First-principles data

hexagonal Pd5Ir (space group P-6m2, no. 187), (11-20) face, 6.8 Å thick film
functional: DFT-LDA
electronic density of states near the Fermi level (within about 0.2 eV): 1.932 states/eV per atom

Ni3La3Ge2, film, in (001) orientation,, thickness ≈ 8 Å, indices referred to the ordered cell, Sc substituted for the outermost La
functional: vdW-DF2
electronic density of states near the Fermi level (within about 0.2 eV): 1.336 states/eV per atom

Zr3Ga7 (space group C2/m), (110) surface, 7.7 Å film
functional: GGA-PBEsol
electronic density of states near the Fermi level (within about 0.2 eV): 0.418 states/eV per atom

tetragonal AlV3 (space group P4/mmm, no. 123)
functional: r2SCAN meta-GGA
electronic density of states near the Fermi level (within about 0.2 eV): 0.700 states/eV per atom
Fermi velocity averaged over the Fermi surface: 3.012 10⁵ m/s

tetragonal Cu2Pd3V (space group P4/mmm, no. 123)
functional: r2SCAN meta-GGA
electronic density of states near the Fermi level (within about 0.2 eV): 0.762 states/eV per atom

trigonal InAuNi2Sb (space group P3m1, no. 156), (11-20) face, 6.3 Å thick film
functional: r2SCAN+rVV10
electronic density of states near the Fermi level (within about 0.2 eV): 0.679 states/eV per atom

V3Co7 (space group C2/m), (100) surface, 18.6 Å film
functional: r2SCAN+rVV10
remark: doubtful: the cells may be in different spin or electronic states, so their differences needn't come from the stated change
electronic density of states near the Fermi level (within about 0.2 eV): 0.900 states/eV per atom

Sc4SiTe3 (space group I4/mmm), (100) surface, 11.4 Å film
functional: r2SCAN meta-GGA
electronic density of states near the Fermi level (within about 0.2 eV): 0.490 states/eV per atom

CuAl2-type FeGe2, (100) face, 11.6 Å thick film
functional: GGA-PBEsol
electronic density of states near the Fermi level (within about 0.2 eV): 0.593 states/eV per atom
spin polarisation near the Fermi level: -10.12 %
largest local spin magnetic moment μ_spin: 1.250 μB

TiIn (space group Pmma), (001) surface, 10.2 Å film
functional: DFT-LDA
electronic density of states near the Fermi level (within about 0.2 eV): 1.552 states/eV per atom

Ga3Pt2Sc3, film, in (10-10) orientation,, thickness ≈ 12 Å, indices referred to the ordered cell, Pd substituted for the outermost Pt
functional: GGA-PBEsol
remark: doubtful
electronic density of states near the Fermi level (within about 0.2 eV): 0.576 states/eV per atom

hexagonal Ir (space group P6_3/mmc, no. 194), (0001) face, 11.1 Å thick film
functional: r2SCAN meta-GGA
electronic density of states near the Fermi level (within about 0.2 eV): 1.164 states/eV per atom

CoTiO3 (space group R-3), (0001) surface, 18.4 Å film
functional: r2SCAN meta-GGA
electronic density of states near the Fermi level (within about 0.2 eV): 0.286 states/eV per atom
spin polarisation near the Fermi level: -100 %
largest local spin magnetic moment μ_spin: 2.654 μB

rhombohedral ZnNiBe6 (space group R-3m, no. 166)
functional: HSE12
electronic density of states near the Fermi level (within about 0.2 eV): 0.148 states/eV per atom

orthorhombic ZnPdIrCa2 (space group Imm2, no. 44), (100) face, 6.2 Å thick film
functional: optB88-vdW
remark: doubtful
electronic density of states near the Fermi level (within about 0.2 eV): 0.602 states/eV per atom

rhombohedral GaZnPdCa (space group R3m, no. 160), (11-20) face, 4.3 Å thick film
functional: mBEEF
remark: doubtful
electronic density of states near the Fermi level (within about 0.2 eV): 0.661 states/eV per atom

tetragonal PdY2Ge2 (space group P4/mbm, no. 127), (100) face, 13.5 Å thick film
functional: MS-B86bl
electronic density of states near the Fermi level (within about 0.2 eV): 0.557 states/eV per atom

tetragonal PtB (space group I4/mmm, no. 139), (100) face, 3.8 Å thick film
functional: DFT-LDA
remark: doubtful
electronic density of states near the Fermi level (within about 0.2 eV): 0.457 states/eV per atom

tetragonal SnCu2Sc2 (space group P4/mbm, no. 127), (101) face, 7.8 Å thick film
functional: HSE06 hybrid DFT
electronic density of states near the Fermi level (within about 0.2 eV): 0.391 states/eV per atom

tetragonal Co2CsS2 (space group I4/mmm, no. 139), (101) face, 10.7 Å thick film
functional: BLYP
electronic density of states near the Fermi level (within about 0.2 eV): 1.112 states/eV per atom
spin polarisation near the Fermi level: -15.82 %
largest local spin magnetic moment μ_spin: 1.711 μB

monoclinic Nb2Zr3N5 (space group C2/m, no. 12)
functional: GGA-PBEsol
electronic density of states near the Fermi level (within about 0.2 eV): 0.346 states/eV per atom

tetragonal ZrY2As3 (space group I4/mmm, no. 139), (110) face, 8.4 Å thick film
functional: GGA-PBEsol
electronic density of states near the Fermi level (within about 0.2 eV): 0.285 states/eV per atom

tetragonal AlRu4Ti3 (space group I4/mmm, no. 139), (100) face, 8.6 Å thick film
functional: r2SCAN meta-GGA
electronic density of states near the Fermi level (within about 0.2 eV): 0.605 states/eV per atom

hexagonal Zn2CuY3Mg3 (space group P-62m, no. 189)
functional: r2SCAN+SOC
electronic density of states near the Fermi level (within about 0.2 eV): 0.767 states/eV per atom